Relaxed structures from a DFT study of N on O's site near the interface of amorphous HfO2 on amorphous SiO2

They can include metastable forms and reference structures, such as a clean host or a free molecule. Learned potentials proposed many of the starting structures, and made any amorphous part.

A periodic cell (Hf40NO149Si35, charge +1), relaxed in r2SCAN:
225
Lattice="11 0 0 0 11 0 0 0 24.3671" pbc="T T T"
O 7.022 3.619 0.126
Hf 8 7.346 0.096
Si 8.012 2.314 0.179
Hf 3.199 10.724 0.309
O 0.71 8.59 0.451
O 1.101 3.251 0.553
O 7.066 1.168 0.939
Hf 4.293 7.586 0.928
O 9.324 2.763 1.061
Hf 10.589 4.683 1.104
Hf 10.752 10.198 1.206
O 1.457 0.257 1.332
O 8.694 5.747 1.318
O 6.211 8.046 1.256
O 9.002 8.655 1.436
Hf 7.286 10.034 1.537
O 3.91 0.818 1.915
O 9.141 0.135 2.034
O 3.303 9.239 1.978
Hf 2.227 2.164 2.073
O 0.536 6.011 2.291
O 4.295 3.265 2.354
O 3.402 6.712 2.502
Hf 5.699 1.859 2.625
O 5.783 10.71 2.917
O 7.418 2.912 2.952
Hf 7.823 4.91 3.003
O 0.216 9.113 2.983
O 0.334 1.847 3.105
Hf 9.3 1.899 3.11
O 1.96 3.925 3.104
O 9.809 4.16 3.192
Hf 1.676 7.681 3.303
O 5.9 5.444 3.443
O 7.599 9.203 3.392
Hf 3.817 4.906 3.465
Hf 9.373 8.285 3.508
Hf 3.678 10.469 3.583
O 2.566 1.092 3.976
O 8.243 6.635 4.077
Hf 0.388 5.039 4.263
O 8.219 0.587 4.395
O 10.903 7.112 4.524
O 5.429 1.597 4.6
O 2.191 6.046 4.641
O 2.756 8.781 4.632
Hf 6.643 10.206 4.869
Hf 1.075 1.896 5.106
O 9.962 2.281 5.188
O 3.99 3.909 5.246
O 7.551 4.411 5.281
O 4.632 10.225 5.336
Hf 6.553 6.272 5.373
O 9.273 8.997 5.448
O 6.131 8.269 5.473
O 1.355 3.829 5.617
O 4.519 6.37 5.634
O 0.317 0.121 5.821
O 10.142 5.249 5.975
Hf 9.227 0.299 6.132
Hf 4.204 8.37 6.237
Hf 4.494 2.2 6.262
Hf 8.961 3.638 6.43
Hf 9.856 7.254 6.408
Hf 2.849 5.186 6.492
O 2.513 1.558 6.64
O 7.319 10.66 6.722
O 7.91 6.683 6.931
O 0.532 8.165 7.083
O 8.463 1.829 7.189
O 6.003 2.871 7.479
Hf 0.84 10.143 7.476
O 4.941 0.599 7.58
O 3.324 6.926 7.661
O 0.102 3.026 7.806
O 1.214 5.582 7.761
O 3.483 3.729 7.856
O 2.725 9.561 7.931
O 9.843 10.387 7.917
O 5.014 8.729 8.137
Hf 6.885 1.041 8.238
O 8.834 4.332 8.334
O 5.728 5.758 8.295
Hf 1.911 2.3 8.489
Hf 1.635 7.375 8.688
O 9.755 6.761 8.842
O 0.907 0.577 8.926
Hf 7.744 6.07 8.906
Hf 10.809 4.604 8.975
Hf 4.225 10.53 9.053
Hf 5.226 3.9 9.165
Hf 4.825 7.247 9.423
O 3.445 1.438 9.516
O 6.271 10.496 9.529
O 0.477 8.953 9.63
O 8.529 1.171 9.682
O 6.865 7.595 9.844
Hf 10.142 10.936 9.921
O 6.095 2.172 9.995
O 1.374 3.522 10.075
O 6.99 4.582 10.137
O 0.756 6.131 10.193
O 2.934 7.441 10.271
O 3.907 5.235 10.48
Hf 8.041 2.92 10.652
Hf 10.358 7.626 10.71
O 9.113 9.306 10.716
O 9.887 3.796 10.756
N 4.146 3.916 11
Hf 7.087 9.385 10.957
O 5.021 8.567 11.175
O 4.03 10.821 11.248
O 10.715 1.06 11.416
Hf 4.179 1.978 11.431
O 8.814 6.541 11.498
Hf 0.415 2.853 11.731
Hf 2.275 5.926 11.714
Si 4.206 9.537 12.22
O 7.269 10.902 12.185
O 0.696 7.306 12.345
O 2.349 1.915 12.394
O 7.86 2.459 12.495
O 1.056 4.573 12.822
O 7.203 8.125 12.84
O 5.422 1.66 12.935
O 2.789 9.152 12.881
Si 8.34 6.926 12.987
Si 6.966 1.223 13.079
O 3.437 6.347 13.246
O 5.232 9.712 13.48
O 9.575 7.666 13.731
Si 1.785 1.58 13.908
O 0.462 2.542 13.898
O 7.715 5.767 13.892
Si 0.156 7.331 13.914
O 1.373 0.039 14.036
Si 6.285 8.679 14.139
Si 2.038 9.591 14.265
O 9.622 4.127 14.366
Si 0.269 4.314 14.446
O 7.431 0.953 14.603
Si 4.34 6.229 14.574
O 5.516 7.369 14.64
O 0.866 8.568 14.638
O 4.953 4.722 14.677
O 0.406 5.974 14.69
O 2.876 1.98 14.99
Si 8.362 4.845 15.081
O 7.323 9.386 15.151
O 3.105 9.608 15.458
O 7.187 3.907 15.703
Si 7.867 10.856 15.682
O 0.715 3.932 15.985
Si 5.586 3.957 15.978
O 3.52 6.466 15.958
O 9.447 10.983 16.06
O 5.03 2.459 16.257
O 8.888 5.789 16.29
Si 3.503 1.98 16.488
O 0.495 1.419 16.894
Si 3.487 9.976 16.977
O 7.186 0.15 17.108
O 3.297 0.556 17.2
Si 1.013 2.953 17.225
O 5.057 9.76 17.162
O 5.058 4.786 17.287
Si 10.142 0.647 17.383
O 2.625 2.984 17.402
Si 4.223 6.177 17.396
O 5.361 7.264 17.73
Si 8.969 5.782 17.902
O 2.669 9.052 18.005
Si 6.266 10.272 18.074
O 9.264 1.778 18.164
O 10.285 6.573 18.397
O 8.873 4.29 18.48
O 3.102 6.419 18.54
O 10.389 10.508 18.514
O 0.304 3.368 18.627
O 7.713 6.488 18.562
O 7.021 8.974 18.673
Si 6.505 7.455 18.84
Si 9.751 3.071 19.018
Si 2.664 7.884 19.131
O 5.894 0.188 19.348
O 1.19 7.765 19.706
Si 10.675 7.263 19.804
Si 9.851 10.187 20.017
O 9.791 8.579 20.165
O 5.957 7.098 20.319
O 3.666 8.349 20.334
O 8.385 10.8 20.311
Si 6.921 0.432 20.574
O 9.532 2.874 20.623
O 7.066 2.019 20.793
O 10.466 6.176 21.005
O 10.874 10.866 21.09
Si 4.702 7.497 21.251
Si 8.233 2.796 21.593
O 3.882 6.213 21.788
O 6.259 10.792 21.894
O 7.69 4.259 22.012
O 1.013 7.497 22.504
O 5.333 8.383 22.472
Si 0.371 0.282 22.562
O 0.936 1.819 22.579
Si 10.638 6.57 22.573
O 2.53 4.064 22.815
O 5.128 4.145 22.785
O 1.68 10.249 22.934
O 8.481 2 23.012
Si 3.813 5.079 22.956
O 9.376 7.417 23.09
Si 6.059 9.719 23.052
Si 6.628 4.562 23.206
Si 1.875 2.76 23.526
Si 1.562 8.632 23.473
O 10.794 5.346 23.632
O 6.714 6.098 23.622
O 10.352 10.942 23.743
O 7.449 9.37 23.832
O 3.124 8.593 23.906
O 2.984 1.769 24.194
O 5.151 10.327 24.262
O 3.868 5.876 24.362

A periodic cell (Hf40NO149Si35, charge +1), relaxed in r2SCAN:
225
Lattice="11 0 0 0 11 0 0 0 24.3671" pbc="T T T"
Hf 8.04 7.321 0.099
Si 8.04 2.299 0.183
O 7.042 3.602 0.154
Hf 3.215 10.721 0.287
O 0.704 8.578 0.412
O 1.137 3.222 0.534
O 7.094 1.145 0.927
Hf 4.332 7.599 0.899
O 9.36 2.75 1.05
Hf 10.645 4.671 1.096
Hf 10.778 10.188 1.181
O 1.488 0.245 1.304
O 8.755 5.715 1.29
O 6.255 8.034 1.26
O 9.044 8.635 1.425
Hf 7.319 10.013 1.525
O 3.937 0.806 1.895
O 9.176 0.126 2.019
O 3.313 9.223 1.979
Hf 2.257 2.155 2.064
O 4.329 3.249 2.315
O 0.576 6.023 2.284
O 3.467 6.71 2.484
Hf 5.735 1.845 2.591
O 7.467 2.873 2.943
O 5.82 10.688 2.893
Hf 7.88 4.868 2.971
O 0.268 9.106 2.959
O 0.388 1.817 3.097
Hf 9.353 1.874 3.105
O 1.995 3.928 3.066
O 9.873 4.138 3.18
Hf 1.738 7.682 3.277
Hf 3.867 4.888 3.431
O 5.959 5.403 3.411
O 7.672 9.212 3.382
Hf 9.434 8.271 3.497
Hf 3.728 10.466 3.568
O 2.616 1.087 3.977
O 8.302 6.617 4.016
Hf 0.442 5.042 4.251
O 8.285 0.567 4.4
O 10.97 7.121 4.533
O 5.461 1.565 4.557
O 2.254 6.04 4.62
O 2.814 8.77 4.625
Hf 6.696 10.212 4.842
Hf 1.115 1.864 5.115
O 10.026 2.244 5.176
O 4.015 3.889 5.197
O 7.655 4.4 5.236
Hf 6.643 6.243 5.324
O 4.685 10.216 5.325
O 6.194 8.243 5.375
O 9.335 8.978 5.449
O 1.407 3.814 5.599
O 4.614 6.316 5.634
O 0.382 0.086 5.873
O 10.21 5.258 5.97
Hf 9.292 0.253 6.137
Hf 4.3 8.327 6.15
Hf 4.511 2.175 6.225
Hf 9.045 3.616 6.421
Hf 9.926 7.257 6.42
Hf 2.896 5.181 6.472
O 2.524 1.502 6.655
O 7.364 10.63 6.705
O 7.95 6.678 6.912
O 8.531 1.802 7.17
O 0.598 8.147 7.151
O 6.065 2.847 7.348
O 4.935 0.621 7.602
O 3.341 6.988 7.604
Hf 0.893 10.129 7.569
O 0.114 3.055 7.764
O 3.524 3.696 7.765
O 1.284 5.577 7.822
O 9.9 10.334 7.942
O 5.044 8.808 8.019
Hf 6.915 1.039 8.184
O 8.871 4.353 8.289
O 5.721 5.768 8.312
O 2.684 9.526 8.333
Hf 1.917 2.318 8.47
Hf 1.691 7.348 8.776
Hf 7.761 6.073 8.903
O 9.754 6.758 8.872
O 0.897 0.618 8.976
Hf 10.825 4.606 8.987
Hf 5.286 3.848 9.099
Hf 4.261 10.598 9.15
Hf 4.866 7.325 9.297
O 3.477 1.552 9.547
O 6.314 10.513 9.511
O 8.557 1.144 9.64
O 0.492 8.911 9.722
O 6.842 7.616 9.849
O 6.178 2.176 9.905
Hf 10.14 10.94 9.954
O 1.325 3.463 10.072
O 7.082 4.576 10.088
O 0.727 6.133 10.272
O 3.1 6.938 10.291
Hf 8.064 2.898 10.613
O 9.876 3.833 10.741
N 4.244 4.182 10.694
Hf 10.316 7.611 10.742
O 9.08 9.325 10.745
O 4.839 8.766 10.993
Hf 7.068 9.422 10.965
O 3.993 0.009 11.307
O 10.595 1.093 11.465
Hf 4.017 2.166 11.492
O 8.754 6.58 11.556
Hf 0.358 2.862 11.761
O 3.333 4.207 11.769
Hf 2.158 5.923 11.905
Si 4.105 9.658 12.182
O 7.159 10.958 12.182
O 2.198 1.859 12.432
O 0.557 7.305 12.435
O 7.845 2.497 12.469
O 7.085 8.145 12.833
O 2.68 9.256 12.832
O 5.369 1.839 12.871
O 0.867 4.576 12.921
Si 6.894 1.31 13.044
Si 8.248 6.964 13.029
O 3.265 6.542 13.415
O 5.137 9.73 13.434
O 9.443 7.725 13.822
O 0.32 2.522 13.942
O 7.621 5.8 13.924
Si 1.633 1.558 13.956
Si 0.017 7.349 14.002
O 1.24 0.018 14.122
Si 6.189 8.727 14.136
Si 1.961 9.588 14.275
O 9.483 4.113 14.486
Si 0.123 4.315 14.512
O 7.317 1.034 14.579
O 4.819 4.809 14.732
Si 4.232 6.332 14.679
O 5.442 7.435 14.699
O 0.813 8.552 14.688
O 0.231 5.985 14.776
O 2.765 1.972 14.993
Si 8.235 4.893 15.141
O 7.227 9.468 15.115
O 3.063 9.583 15.444
O 7.058 3.952 15.736
Si 7.76 10.936 15.655
O 9.338 0.025 16.047
O 0.643 3.93 16.023
Si 5.462 3.99 16
O 3.475 6.554 16.097
O 4.933 2.474 16.212
O 8.724 5.868 16.345
Si 3.425 1.966 16.475
O 0.422 1.405 16.896
Si 3.452 9.95 16.967
O 7.056 0.23 17.07
O 3.274 0.533 17.175
Si 0.948 2.932 17.245
O 5.016 9.703 17.171
O 4.945 4.75 17.35
Si 10.061 0.644 17.376
O 2.557 2.948 17.419
Si 4.224 6.195 17.493
O 5.453 7.198 17.744
Si 8.943 5.798 17.943
O 2.65 9.059 18.037
Si 6.229 10.275 18.047
O 9.192 1.767 18.175
O 8.841 4.281 18.448
O 10.306 6.546 18.385
O 10.31 10.488 18.491
O 7.071 8.999 18.579
O 0.254 3.334 18.655
O 3.161 6.469 18.677
O 7.783 6.516 18.759
Si 6.555 7.496 18.869
Si 9.693 3.059 19.02
Si 2.652 7.932 19.203
O 5.858 0.137 19.36
O 1.162 7.793 19.721
Si 10.66 7.252 19.798
Si 9.812 10.167 20.009
O 9.758 8.558 20.155
O 5.95 7.249 20.343
O 8.35 10.774 20.335
O 3.613 8.413 20.436
Si 6.881 0.394 20.587
O 9.475 2.866 20.62
O 7.016 1.981 20.817
O 10.477 6.157 20.994
O 10.852 10.855 21.064
Si 4.683 7.531 21.29
Si 8.189 2.772 21.599
O 3.914 6.191 21.762
O 6.213 10.74 21.899
O 7.656 4.236 22.022
Si 0.372 0.272 22.53
O 0.947 1.807 22.548
O 1.044 7.473 22.485
Si 10.669 6.546 22.562
O 5.32 8.338 22.564
O 2.537 4.056 22.793
O 5.123 4.128 22.831
Si 3.812 5.077 22.948
O 1.679 10.238 22.893
O 8.474 1.982 23.01
O 9.403 7.385 23.081
Si 6.073 9.686 23.083
Si 6.624 4.545 23.24
Si 1.569 8.629 23.444
Si 1.896 2.739 23.496
O 10.842 5.325 23.62
O 6.723 6.079 23.658
O 10.364 10.943 23.725
O 7.487 9.351 23.819
O 3.125 8.613 23.901
O 3.015 1.744 24.143
O 3.849 5.899 24.339
O 5.189 10.287 24.314

A periodic cell (Hf40NO149Si35, charge +4, net moment 1 μB), relaxed in r2SCAN:
225
Lattice="11 0 0 0 11 0 0 0 24.3671" pbc="T T T"
Hf 8.028 7.314 0.037
Si 8.024 2.284 0.148
O 7.03 3.594 0.17
Hf 3.219 10.691 0.204
O 0.672 8.561 0.398
O 1.176 3.222 0.591
O 7.067 1.139 0.903
Hf 4.327 7.549 0.853
O 9.347 2.733 1.03
Hf 10.616 4.636 1.04
Hf 10.766 10.176 1.179
O 1.527 0.182 1.294
O 8.758 5.699 1.259
O 6.238 8.015 1.253
O 9.028 8.603 1.405
Hf 7.287 9.983 1.479
O 3.927 0.766 1.863
O 9.118 0.079 1.998
Hf 2.214 2.04 2.045
O 3.291 9.133 1.972
O 0.621 5.896 2.311
O 4.191 3.238 2.358
Hf 5.691 1.841 2.496
O 3.454 6.616 2.47
O 7.418 2.863 2.912
Hf 7.862 4.839 2.886
O 0.265 9.049 2.941
O 5.815 10.688 2.877
O 0.312 1.611 3.034
Hf 9.312 1.838 3.055
O 9.82 4.113 3.172
Hf 1.746 7.637 3.238
O 5.918 5.34 3.425
Hf 9.409 8.254 3.445
O 7.65 9.192 3.363
O 1.818 3.612 3.471
Hf 3.896 4.882 3.504
Hf 3.738 10.396 3.501
O 2.616 0.982 3.965
O 8.266 6.583 3.969
Hf 0.36 5.029 4.253
O 8.271 0.57 4.394
O 5.481 1.578 4.489
O 10.943 7.1 4.511
O 2.229 5.956 4.634
O 2.837 8.698 4.606
Hf 6.703 10.204 4.806
Hf 1.129 1.882 4.994
O 10.041 2.289 5.144
O 3.974 3.86 5.309
O 7.607 4.382 5.275
Hf 6.657 6.233 5.281
O 4.679 10.231 5.303
O 6.194 8.24 5.37
O 9.323 8.987 5.42
O 4.599 6.306 5.59
O 0.391 0.12 5.814
O 1.352 3.827 5.797
O 10.183 5.265 5.98
Hf 9.306 0.269 6.093
Hf 4.521 2.078 6.112
Hf 4.305 8.334 6.102
Hf 9.028 3.617 6.405
Hf 9.93 7.292 6.382
Hf 2.924 5.253 6.523
O 2.546 1.552 6.612
O 7.372 10.63 6.7
O 7.945 6.674 6.897
O 0.58 8.181 7.14
O 8.551 1.799 7.169
O 6.078 2.825 7.33
Hf 0.884 10.17 7.505
O 4.97 0.62 7.573
O 3.361 7.036 7.599
O 0.195 3.163 7.654
O 1.284 5.662 7.826
O 3.508 3.804 7.92
O 9.911 10.376 7.917
O 5.048 8.842 8.005
Hf 6.959 0.97 8.182
O 8.884 4.323 8.325
O 5.683 5.748 8.289
O 2.661 9.53 8.296
Hf 1.955 2.338 8.447
Hf 1.698 7.431 8.78
O 0.901 0.67 8.908
Hf 5.349 3.793 8.914
Hf 7.768 6.076 8.852
O 9.743 6.751 8.871
Hf 10.848 4.693 8.993
Hf 4.266 10.563 9.055
Hf 4.884 7.352 9.273
O 3.517 1.538 9.519
O 6.289 10.518 9.556
O 8.55 1.178 9.653
O 0.483 8.967 9.72
O 6.871 7.619 9.786
Hf 10.169 10.963 9.934
O 6.106 2.2 9.957
O 1.348 3.517 10.034
O 6.981 4.574 10.047
O 0.722 6.213 10.283
O 3.117 6.948 10.275
Hf 8.081 2.945 10.59
O 9.894 3.881 10.743
Hf 10.269 7.656 10.719
O 9.073 9.36 10.7
N 4.123 4.029 10.806
O 4.898 8.655 11.033
Hf 7.078 9.392 11.003
O 3.919 10.843 11.275
O 10.718 1.136 11.4
Hf 4.144 1.829 11.485
O 8.753 6.617 11.573
Hf 0.39 2.93 11.743
O 3.772 4.715 11.755
Hf 2.064 6.196 12.021
Si 4.115 9.509 12.202
O 7.26 10.93 12.188
O 2.379 2.054 12.413
O 7.884 2.502 12.43
O 0.479 7.441 12.459
O 7.072 8.134 12.849
O 2.689 9.11 12.839
O 5.457 1.713 12.883
O 0.968 4.671 12.867
Si 7.024 1.276 13.063
Si 8.228 6.951 13.059
O 5.151 9.72 13.422
O 3.274 6.542 13.501
O 1.406 0.089 13.931
Si 1.761 1.648 13.932
O 0.435 2.595 13.881
O 7.608 5.752 13.901
O 9.385 7.716 13.899
Si 10.965 7.443 14.066
Si 6.205 8.736 14.178
Si 1.977 9.621 14.264
O 9.56 4.176 14.421
Si 0.191 4.387 14.517
O 7.47 1.048 14.58
O 0.324 6.059 14.746
O 5.456 7.452 14.747
O 0.74 8.692 14.685
O 4.87 4.81 14.772
Si 4.266 6.324 14.761
O 2.854 2.009 15.007
Si 8.275 4.881 15.126
O 7.268 9.494 15.102
O 3.056 9.602 15.438
O 7.119 3.924 15.73
Si 7.848 10.934 15.676
O 0.699 3.968 16.005
Si 5.526 3.992 16.048
O 9.423 10.993 16.058
O 3.484 6.527 16.153
O 4.989 2.48 16.266
O 8.774 5.87 16.305
Si 3.476 1.982 16.518
O 0.466 1.438 16.871
Si 3.487 9.958 16.966
O 7.122 0.25 17.066
O 5.067 9.749 17.081
O 3.281 0.538 17.183
Si 0.984 2.963 17.245
Si 10.123 0.654 17.384
O 2.593 2.98 17.425
O 5.029 4.777 17.387
Si 4.233 6.183 17.558
O 5.398 7.257 17.81
Si 8.95 5.812 17.918
O 2.728 9.035 18.032
Si 6.259 10.29 18.013
O 9.232 1.779 18.15
O 8.857 4.294 18.416
O 10.3 6.582 18.355
O 7.097 9.013 18.545
O 10.368 10.511 18.51
O 0.271 3.365 18.64
O 3.145 6.431 18.722
O 7.755 6.509 18.697
Si 6.566 7.524 18.875
Si 9.707 3.077 18.999
Si 2.667 7.921 19.213
O 5.855 0.138 19.325
O 1.163 7.834 19.701
Si 10.667 7.273 19.771
Si 9.814 10.175 20.006
O 9.754 8.566 20.153
O 8.348 10.786 20.31
O 6.011 7.301 20.376
O 3.622 8.393 20.456
Si 6.872 0.388 20.558
O 9.461 2.878 20.596
O 6.993 1.973 20.816
O 10.493 6.151 20.95
O 10.831 10.859 21.089
Si 4.705 7.512 21.287
Si 8.176 2.769 21.569
O 3.957 6.15 21.733
O 6.197 10.7 21.861
O 7.645 4.228 22.029
Si 0.349 0.279 22.542
Si 10.679 6.514 22.516
O 1.049 7.445 22.476
O 0.911 1.818 22.591
O 5.3 8.3 22.607
O 2.518 4.044 22.785
O 5.107 4.08 22.849
Si 3.809 5.048 22.917
O 1.662 10.237 22.905
O 8.467 1.975 22.988
O 9.407 7.336 23.056
Si 6.066 9.664 23.053
Si 6.605 4.523 23.235
Si 1.545 8.612 23.431
Si 1.895 2.737 23.501
O 10.848 5.288 23.589
O 6.691 6.054 23.676
O 7.484 9.33 23.794
O 10.356 10.953 23.754
O 3.105 8.602 23.891
O 3.004 1.721 24.139
O 3.819 5.875 24.309
O 5.204 10.276 24.309

A periodic cell (Hf40NO149Si35, charge +2, net moment 1 μB), relaxed in r2SCAN:
225
Lattice="11 0 0 0 11 0 0 0 24.3671" pbc="T T T"
Hf 8.05 7.319 0.076
Si 8.059 2.295 0.174
O 7.058 3.597 0.163
Hf 3.224 10.717 0.268
O 0.715 8.572 0.406
O 1.157 3.226 0.535
O 7.111 1.141 0.921
Hf 4.345 7.589 0.879
O 9.379 2.746 1.044
Hf 10.661 4.672 1.08
Hf 10.793 10.186 1.172
O 1.509 0.239 1.315
O 8.771 5.715 1.281
O 6.266 8.032 1.251
O 9.054 8.631 1.411
Hf 7.327 10.001 1.505
O 3.949 0.804 1.886
O 9.192 0.121 2.016
O 3.317 9.205 1.973
Hf 2.275 2.156 2.054
O 4.343 3.249 2.325
O 0.595 6.016 2.284
O 3.485 6.69 2.475
Hf 5.755 1.84 2.553
O 7.483 2.87 2.936
Hf 7.897 4.865 2.949
O 5.827 10.676 2.875
O 0.28 9.093 2.951
O 0.408 1.809 3.099
Hf 9.367 1.87 3.09
O 2.009 3.915 3.091
O 9.883 4.137 3.178
Hf 1.754 7.673 3.251
Hf 3.882 4.888 3.447
O 5.973 5.388 3.416
O 7.682 9.206 3.37
Hf 9.443 8.265 3.475
Hf 3.738 10.458 3.545
O 2.667 1.106 4.001
O 8.31 6.608 4.012
Hf 0.447 5.041 4.248
O 8.297 0.565 4.388
O 5.513 1.545 4.532
O 10.973 7.114 4.528
O 2.259 6.038 4.621
O 2.828 8.762 4.613
Hf 6.708 10.21 4.818
Hf 1.131 1.876 5.098
O 10.038 2.248 5.175
O 4.011 3.863 5.233
O 7.658 4.395 5.253
Hf 6.648 6.235 5.307
O 4.69 10.227 5.316
O 6.194 8.239 5.357
O 9.351 8.986 5.432
O 1.404 3.821 5.621
O 4.61 6.304 5.607
O 0.401 0.097 5.859
O 10.217 5.258 5.983
Hf 9.308 0.255 6.113
Hf 4.508 2.107 6.148
Hf 4.303 8.322 6.118
Hf 9.055 3.617 6.415
Hf 9.938 7.268 6.396
Hf 2.889 5.184 6.473
O 2.53 1.518 6.671
O 7.381 10.612 6.69
O 7.962 6.684 6.905
O 8.528 1.8 7.154
O 0.599 8.159 7.154
O 6.045 2.838 7.299
O 4.942 0.616 7.596
O 3.345 6.996 7.592
Hf 0.907 10.144 7.553
O 0.125 3.063 7.802
O 1.279 5.598 7.829
O 3.504 3.753 7.851
O 9.924 10.352 7.931
O 5.042 8.816 8.004
Hf 6.935 1.003 8.163
O 8.856 4.328 8.318
O 5.723 5.753 8.257
O 2.681 9.516 8.351
Hf 1.918 2.327 8.482
Hf 1.695 7.367 8.774
Hf 7.763 6.076 8.874
O 9.747 6.749 8.881
O 0.93 0.616 8.983
Hf 5.327 3.808 8.97
Hf 10.831 4.627 8.995
Hf 4.269 10.585 9.133
Hf 4.862 7.317 9.262
O 6.314 10.508 9.511
O 8.575 1.139 9.626
O 3.527 1.599 9.555
O 0.486 8.918 9.731
O 6.217 2.186 9.837
O 6.832 7.602 9.829
Hf 10.156 10.93 9.946
O 1.357 3.487 10.111
O 7.006 4.576 10.066
O 0.723 6.157 10.277
O 3.114 6.893 10.282
Hf 8.082 2.916 10.555
O 9.885 3.857 10.747
N 4.281 4.186 10.727
Hf 10.297 7.616 10.735
O 9.069 9.323 10.723
O 4.821 8.761 10.963
Hf 7.065 9.403 10.964
O 3.956 10.988 11.304
O 10.622 1.087 11.452
Hf 4.008 2.09 11.516
O 8.747 6.576 11.556
O 3.448 4.224 11.746
Hf 0.339 2.865 11.769
Hf 2.109 5.984 11.929
Si 4.091 9.628 12.172
O 7.181 10.944 12.165
O 2.207 1.886 12.443
O 7.87 2.49 12.406
O 0.551 7.323 12.445
O 5.407 1.826 12.836
O 7.078 8.137 12.825
O 2.674 9.222 12.833
O 0.914 4.581 12.918
Si 6.942 1.304 13.015
Si 8.239 6.956 13.031
O 3.289 6.511 13.402
O 5.138 9.725 13.405
O 9.431 7.72 13.826
O 0.325 2.532 13.939
O 7.611 5.79 13.921
Si 1.637 1.567 13.97
Si 0.003 7.362 14.02
O 1.252 0.023 14.096
Si 6.19 8.735 14.131
Si 1.96 9.59 14.278
O 7.367 1.05 14.549
O 9.498 4.129 14.455
Si 0.135 4.322 14.519
O 4.842 4.806 14.729
Si 4.249 6.325 14.686
O 5.441 7.446 14.699
O 0.799 8.57 14.695
O 0.251 5.991 14.766
O 2.777 1.977 14.995
Si 8.244 4.888 15.134
O 7.234 9.488 15.089
O 3.065 9.588 15.438
Si 7.784 10.949 15.638
O 7.076 3.939 15.731
O 9.359 0.023 16.037
O 0.649 3.935 16.024
Si 5.48 3.988 16.006
O 3.476 6.541 16.092
O 4.942 2.476 16.213
O 8.746 5.861 16.329
Si 3.434 1.97 16.483
O 0.435 1.411 16.887
O 7.069 0.253 17.044
Si 3.466 9.953 16.963
O 5.036 9.725 17.132
O 3.273 0.534 17.174
Si 0.956 2.936 17.25
O 4.967 4.761 17.347
Si 10.075 0.644 17.372
O 2.566 2.958 17.418
Si 4.223 6.195 17.497
O 5.43 7.223 17.751
Si 8.945 5.798 17.933
O 2.681 9.051 18.032
Si 6.247 10.288 18.019
O 9.203 1.769 18.163
O 8.847 4.282 18.44
O 10.303 6.553 18.375
O 7.091 9.008 18.535
O 10.324 10.49 18.487
O 0.26 3.336 18.655
O 3.152 6.457 18.674
O 7.766 6.511 18.723
Si 6.56 7.514 18.851
Si 9.697 3.06 19.014
Si 2.659 7.926 19.202
O 5.87 0.138 19.337
O 1.163 7.808 19.705
Si 10.665 7.257 19.787
Si 9.818 10.166 20.003
O 9.758 8.558 20.15
O 5.979 7.29 20.338
O 8.356 10.775 20.325
O 3.615 8.4 20.441
Si 6.885 0.389 20.574
O 9.474 2.863 20.612
O 7.014 1.974 20.82
O 10.492 6.155 20.98
O 10.857 10.852 21.062
Si 4.7 7.527 21.283
Si 8.191 2.766 21.592
O 3.952 6.17 21.74
O 6.209 10.719 21.877
O 7.66 4.229 22.025
Si 0.378 0.274 22.525
O 0.952 1.809 22.547
Si 10.685 6.542 22.546
O 1.059 7.471 22.475
O 5.323 8.322 22.577
O 2.545 4.053 22.78
O 5.13 4.109 22.848
Si 3.825 5.068 22.933
O 1.687 10.241 22.894
O 8.487 1.977 23.004
O 9.417 7.377 23.069
Si 6.077 9.678 23.07
Si 6.631 4.534 23.244
Si 1.579 8.627 23.435
Si 1.906 2.739 23.487
O 10.859 5.323 23.61
O 6.727 6.069 23.665
O 10.375 10.947 23.726
O 7.495 9.346 23.805
O 3.134 8.617 23.895
O 3.022 1.742 24.141
O 3.848 5.901 24.32
O 5.201 10.288 24.307
